Simulation summary

| Compound | Space group | Functional | Remark | Result |
|---|---|---|---|---|
| Cd2Sb2O7 | Imma | r2SCAN+rVV10 | - | energy relative to competing phases 12 meV per atom |
| LiY7Cu16O32 | #3 | HSE06 hybrid DFT | - | energy relative to competing phases 47 meV per atom |
| CaAlCrO4 | Pnma | r2SCAN meta-GGA | - | energy relative to competing phases 19 meV per atom |
| Pb7Al16CrSe16S16 | #3 | HSEsol | with spin-orbit coupling | energy relative to competing phases 43 meV per atom |
| LaAlBr6 | #2 | r2SCAN meta-GGA | - | energy relative to competing phases 15 meV per atom |
| Cs2TcO3F3 | P63mc | r2SCAN+rVV10 | - | energy relative to competing phases 30 meV per atom |
| Bi2Zr5O13 | #2 | r2SCAN meta-GGA | with spin-orbit coupling | energy relative to competing phases 68 meV per atom |
| Cs4Li3MgSbTe3 | C2/m | r2SCAN+rVV10 | - | energy relative to competing phases 20 meV per atom |
| HoNi6Pt24Pb | #123 | r2SCAN meta-GGA | - | energy relative to competing phases 53 meV per atom; DOS(E_F) 0.89 per eV per atom |
| Na2CuZnAl3Si2 | Imm2 | r2SCAN meta-GGA | - | energy relative to competing phases 24 meV per atom; DOS(E_F) 0.17 per eV per atom |
| RbLa3In2Te3 | #156 | r2SCAN+rVV10 | - | energy relative to competing phases 1 meV per atom |
| La4Mg7Ge6 | C2/m | r2SCAN meta-GGA | - | energy relative to competing phases -4 meV per atom; DOS(E_F) 0.29 per eV per atom |
| ZnGa3As3Te | R3m | r2SCAN+rVV10 | - | energy relative to competing phases 58 meV per atom |
| Hf2Sn4Ta2O13 | #1 | r2SCAN meta-GGA | with spin-orbit coupling | energy relative to competing phases 51 meV per atom |
| Ti2PtBN | #166 | r2SCAN meta-GGA | with spin-orbit coupling | energy relative to competing phases 112 meV per atom |
| Sc17TaMo2TcO36 | #1 | r2SCAN meta-GGA | - | energy relative to competing phases 16 meV per atom |
| Ce2ZrO6 | C2/c | r2SCAN meta-GGA | - | energy relative to competing phases 50 meV per atom |
| ScNbFeAl3 | #166 | r2SCAN meta-GGA | - | energy relative to competing phases 18 meV per atom; DOS(E_F) 0.46 per eV per atom |
| HgSc2F6 | #227 | r2SCAN+rVV10 | with spin-orbit coupling | energy relative to competing phases 74 meV per atom |
| BaPbZr2S6 | #11 | r2SCAN+rVV10 | with spin-orbit coupling | energy relative to competing phases 32 meV per atom |
| Li2Cu2SiTe3Se | Pnma | r2SCAN meta-GGA | - | energy relative to competing phases 52 meV per atom |
| Ag2In8As7Te3 | Cm | r2SCAN meta-GGA | - | energy relative to competing phases 40 meV per atom; DOS(E_F) 0.15 per eV per atom |
| AuHf30SbC15Br29 | #8 | r2SCAN meta-GGA | with spin-orbit coupling | energy relative to competing phases 42 meV per atom |
| Li18Cd11Sn9SbHS39 | #1 | r2SCAN meta-GGA | - | energy relative to competing phases 24 meV per atom |